Computed values

Co2Mn5O8 (cobalt manganese oxide) in P21, #4 by r²SCAN+U → bulk modulus 73 GPa
Ca3YCoHf5Ti6O28 in P1 by r²SCAN+rVV10 → bulk modulus 195 GPa
K5(O2)Br3 in P4/mbm by r²SCAN+rVV10 → bulk modulus 18 GPa
PbCeTeO6 in P212121, #19 by PBEsol → bulk modulus 116 GPa
Ge2Mo2N5 in R3m, #160 by r2SCAN → bulk modulus 108 GPa
InMo3Tc3Se8 (indium molybdenum technetium selenide) in R3, #146 by r²SCAN+rVV10 → bulk modulus 60 GPa
Cs4Te3S3 in P21, #4 by r²SCAN+rVV10 → bulk modulus 16 GPa
ZrMnB4 (zirconium manganese boride) in P6/mmm, #191 by r2SCAN → bulk modulus 222 GPa